Calculated properties

Q: What does DFT (r2SCAN) give for a neutral native thallium interstitial (Tl_i) in B2 MgTl (Pm-3m, cubic) (32-atom host supercell, Tl-rich regime) (remark: doubtful: it includes the strain energy of another functional's geometry)?
A: The formation energy is 2.39 eV.

Task: estimate the DFT (PBEsol) result for ordered Cd0.6Zn0.4S(010) (Cm, monoclinic) (7.9-Å-thick slab).
Answer: surface energy 0.43 J/m²

Q: What does SevenNet-l3i5 (machine-learned potential) give for InGa5AsP2Sb3 (Cm)?
A: The volume is 26.3 Å³ per atom.

Q: What does DFT (PBEsol) give for ordered NiGe0.5Si0.5 (P2_1/m, monoclinic)?
A: The lattice constant a is 5.229 Å, the lattice constant b is 3.371 Å, the lattice constant c is 5.664 Å, the density is 7.256 g/cm³, the mean distance to the nearest neighbour is 2.292 Å and the β of the conventional cell is 90.10 °.

Q: What does DFT (r2SCAN) give for the (010) surface of Nb2Mo3 (C2/m) (13.5 Å film)?
A: The mean distance to the nearest neighbour is 2.702 Å, the distance between the film's outermost nuclei is 11.32 Å and the shortest distance between two atoms is 2.637 Å.

Q: What does HSE06@PBE give for the (010) surface of In2AlPAs2 (Cm) (8.2 Å film)?
A: The ionization potential is 5.57 eV.

Task: estimate the TPSS result for S substituting for P in CdPSe3 (R-3) (25% S) (remark: doubtful: the moment doesn't fit the electron count, so bands are partly filled on this k-mesh).
Answer: net spin moment of the cell 0.876 μB and largest spin moment on one atom 0.157 μB

Task: estimate the DFT (PBEsol) result for MgInAlO4 (R3m, rhombohedral) (remark: without LO-TO splitting).
Answer: highest zone-center phonon frequency 704 cm⁻¹

Task: estimate the DFT (PBEsol) result for CaMgO4(001) (P2_1/c, monoclinic) (5.2-Å-thick slab).
Answer: ionization potential 4.67 eV

Q: What does HSE06@PBE give for the (11-20) surface of Ga2PAs (P3m1) (4.0 Å film)?
A: The calculated band gap is 2.59 eV.
When bulk GaP0.5As0.5 (alloy, F-43m) is measured, the band gap is 2.05 eV.

Q: What does DFT (PBE) give for a 2D sheet of InBiSb4Se6Te3 (remark: doubtful)?
A: The electron affinity is 4.48 eV.

Task: estimate the rVV10 result for neutral oxygen at an interstitial site (O_i) in ordered W0.5Mo0.5Te2 (P2_1/m, monoclinic) (24-atom supercell, referenced to the pure elements).
Answer: formation energy -0.74 eV

Q: What does DFT (r2SCAN) give for lead on the gallium site (Pb_Ga) (site 3 of 3) in Ga3Al4P7 (R3m, rhombohedral) (1 out of 9)?
A: The lattice constant a is 3.893 Å, the lattice constant c is 66.75 Å, the mean distance from the doped site to its 4 nearest neighbours is 2.667 Å and the change in volume per atom is 2.080 %.

Task: estimate the PBE+D3(BJ) result for ordered Mg0.5Cd0.5Te(110) (I-42d, tetragonal) (9.1-Å-thick slab) (remark: doubtful: it includes the strain energy of another functional's geometry).
Answer: surface energy 0.42 J/m²

Task: estimate the DFT-LDA result for the (11-20) surface of TiNbAlC (P-6m2) (7.7 Å film).
Answer: density of states within about 0.2 eV of the Fermi level 0.590 states/eV per atom

Task: estimate the optB88-vdW result for WTiO4 (Imm2, orthorhombic).
Answer: density of states within about 0.4 eV of the Fermi level 0.291 states/eV per atom